DFT results

| Compound | Case | Method | E_strained − E_unstrained [meV atom⁻¹] | Average in-plane stress (tensile positive) [GPa] |
|---|---|---|---|---|
| trigonal selenium | -1% biaxial strain in the (0001) plane | r2SCAN+D3(BJ) | 0.464 | -0.207 |